Q: What does r2SCAN give for tetragonal Hg4Sr6Si in P4/mmm, #123?
A: The r2SCAN logarithmically averaged phonon energy ħω_log is 7.8 meV and the electron–phonon coupling constant times mean square phonon energy is 40 meV².